Calculated properties

Q: What does PBEsol on r2SCAN geometries give for Al on W's site (in the electrode's outer plane; nearest its centre are Al at 0.0 Å, O at 1.9 Å and W at 2.7 Å) in a stack of W(110)–monoclinic HfO$_2$(010)–W(110) junction with O added at an areal density of 5.6 nm⁻² (remark: atoms' shifts narrowly missed their lab check; one small model of the interface)?
A: The initial-state shift in the 1s binding energy of one oxygen atom caused by the defect centered 3.4 Å away is 0.05 eV and the initial-state shift in the 1s binding energy of one oxygen atom caused by the defect centered 3.7 Å away is -0.03 eV.

Task: estimate the PBEsol on HSE06 geometries result for a Si dangling bond (backed by three Si) (charge -1; 0.6 Å into the Si from the interface; nearest its centre are Si at 0.0 Å, Si at 2.4 Å and Si at 2.4 Å) in a stack of structural model 3 of SiO$_2$ on (001)-oriented Si (remark: atoms' shifts narrowly missed their lab check; one small model of the interface).
Answer: initial-state shift in the 1s binding energy of one oxygen atom caused by the defect centered 4.1 Å away -0.33 eV